DFT results

In3GaAl2Sb6 (P2), Hg substituting for In (site 1 of 2), 1 in 6 by r2SCAN -> a 6.304 Å, unit-cell edge length b 6.381 Å, lattice parameter c 10.03 Å, mean distance between the dopant and its 4 nearest neighbours 2.786 Å, lattice volume change on a per-atom basis -0.400 %
BaPdSi (P213), Ge substituting for Si, 1 in 8 by vdW-DF3-opt1 -> DOS within ~0.4 eV of E$_F$ 0.346 states/eV per atom
β-Ta$_2$N, substitutional Na on the Ta site (Na$_\text{Ta}$), substitution level 1/18 by HSE06 -> ΔE$_{sub}$ 2.67 eV
La$_3$ZnIn$_2$ (P4/mmm) by WC -> DOS within ~0.2 eV of E$_F$ 0.843 states/eV per atom
CoNi$_2$Zn (I4/mmm), substitutional Pt on the Co site (Pt$_\text{Co}$), substitution level 1/8 by r2SCAN (remark: doubtful) -> net spin magnetization integrated over the cell 20.71 μB
Sr2Nb2O7 (C2/m), neutral Nb vacancy, 33-atom cell, from the pure elements by PBEsol (remark: doubtful: the cell isn't fully relaxed) -> energy of formation 13.52 eV
In$_2$GaBP$_4$ (Pm), neutral P vacancy (V$_\text{P}$) (site 4 of 4), 32 atoms/cell by MS1 (remark: doubtful: the moment doesn't fit the electron count, so bands are partly filled on this k-mesh) -> net spin magnetization integrated over the cell 0.666 μB, largest on-site spin moment 0.078 μB
Cu$_3$Nb$_2$O$_8$ (P$\bar{1}$) by SevenNet-0 (machine-learned potential) (remark: not the ground state) -> formation energy -1.60 eV/atom
KLaHfZrO$_6$ (Cm) by r2SCAN-L (remark: doubtful: the cell and its end members may not have kept one structure) -> enthalpy of mixing ΔH$_{mix}$ from the C2/m end members KLaZr$_2$O$_6$ and KLaHf$_2$O$_6$ 0.369 meV atom⁻¹
(110)-oriented CsCl-type ScCo surface, slab thickness = 6.5 Å by PBEsol+SOC (remark: doubtful) -> work function φ 4.14 eV
Fe$_2$Co$_3$Al (P2/m) by PBEsol -> calculated band-gap energy 0.00 eV
Ba$_2$MoO$_4$ (I4/mmm), neutral Mo vacancy (V$_\text{Mo}$), relative to the pure elements, supercell of 35 atoms by PBEsol -> energy of formation 1.42 eV
Ag$_5$Al$_2$ (R$\bar{3}$m) by SevenNet-0 (machine-learned potential) -> mean atomic volume 17.4 Å^3/atom
Sc$_2$AlN (P6$_3$/mmc) by PBEsol -> formation energy -1.22 eV/atom
MgZn$_4$Se$_5$ (I$\bar{4}$), neutral Se vacancy (V$_\text{Se}$) (next to 1 Mg and 3 Zn), relative to the pure elements, supercell of 30 atoms by HSE06 -> energy of formation 3.91 eV
Mg$_3$Zn$_2$CdSe$_3$Te$_3$ (Cm) by PBEsol -> density 4.594 g/cm3, nearest-neighbor distance averaged over all atoms 2.553 Å, a 7.469 Å, unit-cell edge length b 12.94 Å, lattice parameter c 7.424 Å, angle between the a and c axes of the conventional cell 109.5 degrees
Y2Sc4InN7 (C2/m), neutral N vacancy (next to 5 Sc and 1 Y), 42-atom cell, from the pure elements by r2SCAN+rVV10 -> energy of formation 4.15 eV
(001)-oriented Cs$_5$AuBr$_4$ surface (I4/mmm), slab thickness = 18.0 Å by HSE06 -> IP 4.91 eV
Ti$_3$Pt$_2$Ga (P4/mmm), neutral Ga vacancy (V$_\text{Ga}$), 24 atoms/cell by TASK -> DOS within ~0.4 eV of E$_F$ 0.888 states/eV per atom
(010)-oriented LaCO surface (C2/m), slab thickness = 7.9 Å by optB88-vdW -> IP 4.80 eV
MgZn$_6$Te$_7$ (R3m), neutral Zn vacancy (V$_\text{Zn}$) (site 6 of 6), relative to the pure elements, supercell of 42 atoms by vdW-DF-cx (remark: doubtful: it includes the strain energy of another functional's geometry) -> energy of formation 1.90 eV
Sc$_3$HfZn$_4$ (P4/mmm), neutral Sc on the Hf site (Sc$_\text{Hf}$), 32 atoms/cell by PBEsol -> DOS within ~0.4 eV of E$_F$ 0.834 states/eV per atom
(001)-oriented Sr$_2$ZnO$_3$ surface (C2/c), slab thickness = 5.9 Å by LDA -> CBM depth below vacuum 2.86 eV
Ti$_3$Nb$_2$Al$_2$C$_3$ (R$\bar{3}$m), neutral interstitial C (C$_\text{i}$), relative to the pure elements, supercell of 40 atoms by r2SCAN+D3(BJ) -> energy of formation 1.18 eV